Computed values

Calculations on the reaction [C4H9S]* + Ta(NtBu)(NMe2)3 → NMe2* + [C4H9S]Ta(NtBu)(NMe2)2 (Ta(NtBu)(NMe2)3 = (tert-butylimido)tris(dimethylamido)tantalum) at a full inhibitor layer of butanethiol (bound by BuSH → C4H9S* + ½ H2; 5.7 per nm²) on bare Ru(0001) (1.57 nm² cell) with r²SCAN+rVV10 (remark: not checked against measurements; a surface atom is drawn up, over an unknown barrier; from a constrained structure, not a true saddle) yield an E_TS relative to the separated reactants of 8.19 eV and an E_a from the adsorbed state of 8.94 eV.

With transition-state theory on r²SCAN+rVV10, we obtain for the reaction Mo(CO)6 → Mo(CO)5* + CO* at a full inhibitor layer of (dimethylamino)dimethyl(octyl)silane (bound by SiMe2(nOct)(NMe2) → SiC11H26N* + CH3*; 1.3 per nm²) on bare W(110) (1.48 nm² cell, gas at 10 Pa) (remark: not checked against measurements; from a constrained structure, not a true saddle; the inhibitors move aside, over an unknown barrier; the rate leaves out the wait in a deeper state, so may be far too fast; the top may be a constrained point on the way into the layer; with estimated vibrations) a log10(net TOF / s⁻¹) at 150 °C, without competing reactions of -0.3, a log10(net TOF / s⁻¹) at 250 °C, without competing reactions of -0.3 and a log10(net TOF / s⁻¹) at 350 °C, without competing reactions of -0.3.

Calculations on the reaction [C6H5N]H* + TiBr4 → [C6H5N]TiBr3* + HBr at a full inhibitor layer of aniline (bound by aniline → C6H6N* + ½ H2; 4.5 per nm²), less one molecule per cell, on pristine TiN(100) (cell footprint 1.78 nm², gas pressure set to 10 Pa) with transition-state theory on optB88-vdW//r²SCAN+rVV10 (remark: not checked against measurements; from a constrained structure, not a true saddle; the top may be a constrained point on the way into the layer; with estimated vibrations) yield a log10[k(400 °C)/s⁻¹] for the adsorbed precursor state reacting of 6.7 and a base-10 logarithm of the reactive sticking coefficient, 400 °C of -5.5.

Calculations on HfCl4 adsorbed on a full inhibitor layer of aniline (bound by aniline → C6H6N* + ½ H2; 3.7 per nm²), less one molecule per cell, on bare Cu(110) (1.08 nm² cell) with transition-state theory on r²SCAN+rVV10 (remark: not checked against measurements; with estimated vibrations) yield an activation energy for molecular desorption from the Arrhenius equation at 250 °C of 2.59 eV, a log10 of the pre-exponential factor for molecular desorption in s⁻¹ at 250 °C of 17.3, a base-10 logarithm of the rate constant for desorption of the intact molecule in s⁻¹ at 150 °C of -13.6, a base-10 logarithm of the rate constant for desorption of the intact molecule in s⁻¹ at 250 °C of -7.7 and a base-10 logarithm of the rate constant for desorption of the intact molecule in s⁻¹ at 350 °C of -3.7.

With transition-state theory on HSE06-D3(BJ)//r²SCAN+rVV10, we obtain for the reaction O-H* + RuCpEt(CO)2 → O-Ru(C5H5)(CO)2* + C2H6 (RuCpEt(CO)2 = dicarbonyl(cyclopentadienyl)(ethyl)ruthenium) at a full inhibitor layer of acetic acid (bound by AcOH + OH* → C2H3O2* + H2O; 3.4 per nm²), less one molecule per cell, on amorphous SiO2 with 4.1 OH per nm² (1.45 nm² cell, gas at 10 Pa) (remark: not checked against measurements; one patch of a glass that a learned potential made; the slab has a lower form; with estimated vibrations) a log10[k(250 °C)/s⁻¹] for the adsorbed precursor state reacting of -2.1.

With transition-state theory on ωB97M-V//r²SCAN+rVV10, we obtain for tetrakis(dimethylamido)hafnium adsorbed on a full inhibitor layer of butyltrihydroxysilane (bound by Si(nBu)(OH)3 + OH* → SiC4H11O3* + H2O; 4.2 per nm²) on a-HfO2 with a surface OH coverage of 6.7 per nm² (1.19 nm² supercell) (remark: not checked against measurements; one patch of a glass that a learned potential made; the reference layer relaxed to a lower form; with estimated vibrations) an activation energy for molecular desorption from the Arrhenius equation at 250 °C of 0.72 eV, a base-10 logarithm of the rate constant for desorption of the intact molecule in s⁻¹ at 150 °C of 10.5 and a base-10 logarithm of the rate constant for desorption of the intact molecule in s⁻¹ at 250 °C of 12.2.

With ωB97M-V//r²SCAN+rVV10, we obtain for the reaction N-H* + Al(iBu)3 → N-Al(iBu)2* + isobutane (Al(iBu)3 = triisobutylaluminium) on non-crystalline Si3N4 with 4.3 surface NH2 and 4.3 surface NH per square nanometer (2.33 nm² supercell) (remark: r2SCAN+rVV10 missed its lab check on barriers; a lower path may exist; its edge-sharing tetrahedra may be unusually reactive; one patch of a glass that a learned potential made; the slab has a lower form) an E_a from the adsorbed state of 1.31 eV and an E_TS relative to the separated reactants of -0.78 eV.

With optB88-vdW//r²SCAN+rVV10, we obtain for the reaction [C6H5N]H* + AlCl3 → [C6H5N]AlCl2* + HCl at a full inhibitor layer of aniline (bound by aniline → C6H6N* + ½ H2; 2.6 per nm²) on bare molybdenum(110) (1.54 nm² supercell) (remark: not checked against measurements) a ΔE_r for non-interacting reactants going to non-interacting products of 0.67 eV.

With transition-state theory on r²SCAN+rVV10, we obtain for the reaction O-H* + MoO2(acac)2 → O-MoO2(acac)* + Hacac (MoO2(acac)2 = bis(acetylacetonato)dioxomolybdenum) at a full inhibitor layer of (dimethylamino)trimethylsilane (bound by SiMe3(NMe2) + H* → SiC3H9* + C2H7N; 2.7 per nm²) on a-Al2O3 with a surface OH coverage of 7.2 per nm² (cell footprint 1.11 nm², gas pressure set to 10 Pa) (remark: not checked against measurements; from a constrained structure, not a true saddle; one patch of a glass that a learned potential made; the slab has a lower form; the true top may be higher; with estimated vibrations) a log10(net TOF / s⁻¹) at 150 °C, without competing reactions of -9.6, a log10(net TOF / s⁻¹) at 250 °C, without competing reactions of -8.6 and a log10(net TOF / s⁻¹) at 350 °C, without competing reactions of -8.0.

With transition-state theory on rev-vdW-DF2//r²SCAN+rVV10, we obtain for HfCl4 adsorbed on a full inhibitor layer of pyridine (bound by pyridine → C5H4N* + H*; 2.0 per nm²), less one molecule per cell, on native oxide of molybdenum, modeled as amorphous MoO3 with 4.1 OH per nm² (cell footprint 1.46 nm², gas pressure set to 10 Pa) (remark: not checked against measurements; a better pose may have been missed; one patch of a glass that a learned potential made; with estimated vibrations) a log10(equilibrium coverage) of the molecularly adsorbed species at 250 °C, as a fraction of sites and with reactions neglected of -0.1.